CaAl2Te4 (P4/nbm, tetragonal), +0.5% equibiaxial strain in (001)
functional: DFT-PBEsol
remark: doubtful
static dielectric constant: 14

MgB2GeN4 (I-42m, tetragonal)
functional: DFT-PBEsol
static dielectric constant: 11

LiCuAl2Te4 (I-4, tetragonal)
functional: DFT (LDA)
static dielectric constant: 10

Mg4TaPN6 (Cm, monoclinic)
functional: DFT-PBEsol
static dielectric constant: 10

BeCdZn2S4 (R3m, rhombohedral), (0001) in-plane biaxial strain of +3%, no out-of-plane cell relaxation
functional: DFT-r2SCAN
static dielectric constant: 10

Ba4Se3Te (I4/mmm, tetragonal)
functional: DFT-PBEsol
static dielectric constant: 15

Sr2Al2Si2P5N (P1)
functional: DFT-r2SCAN
static dielectric constant: 14

LuLiSSe (R-3m, rhombohedral)
functional: DFT-r2SCAN
static dielectric constant: 15

LaRhF6 (R-3, rhombohedral)
functional: DFT-r2SCAN
static dielectric constant: 7

BiSbIn2O6 (Pmn2_1, orthorhombic), -1% uniaxial strain parallel to [001]
functional: DFT-r2SCAN
static dielectric constant: 27

SrCaAl2Si2O8F2 (C2, monoclinic)
functional: DFT-PBEsol
static dielectric constant: 10

ZrMo2O8 (Pmn21), +2% uniaxial strain along [001], other dimensions held
functional: DFT-PBEsol
static dielectric constant: 13